DFT results

CuBi (space group Pmma, #51) was studied in r2SCAN, for the best-conducting or the mean polarisation, where its energy of the lowest plasmon for the best-conducting or the mean polarisation equals 13.38 eV.
ScSn (space group I41/amd, #141) was studied in r2SCAN, for the best-conducting or the mean polarisation (remark: above a zero of ε1 at 0.57 eV that is too damped to count), where its energy of the lowest plasmon for the best-conducting or the mean polarisation equals 14.69 eV.
K2Zn (space group Pnma, #62) was studied in r2SCAN+rVV10, for the best-conducting or the mean polarisation, where its energy of the lowest plasmon for the best-conducting or the mean polarisation equals 4.82 eV.
LuNiP (space group I41md, #109) was studied in r2SCAN, for the best-conducting or the mean polarisation, where its energy of the lowest plasmon for the best-conducting or the mean polarisation equals 17.71 eV.